Computed values

a Ge vacancy near the interface of SiO2 on Si0.5Ge0.5(001) strained to Si, 9.1 Å into the Si0.5Ge0.5 from interface 2, at a site bonded to 2 Ge + 2 Si by HISS (remark: one site in one model; shallow levels aren't counted; a nearby site is lower; a lower state of another sort isn't counted) → equilibrium charge state with E_F = E_VBM of Si0.5Ge0.5 0.00 e, lowest-energy charge state with the Fermi level at the Si0.5Ge0.5 CBM -2 e